Computed values

r²SCAN gives G-La2O7Si2 (10-2) [No. 14] (La-terminated, with 2 O beneath) an out-of-plane displacement of outer lanthanum atoms (positive away from the slab centre) of -0.45 Å.
r²SCAN gives BaS2SeTi (130) [No. 20] (terminated by Se (out of SeS), with S (out of SeS) and Ba2Ti2S2 beneath) an out-of-plane displacement of outer selenium atoms (positive away from the slab centre) of 0.02 Å.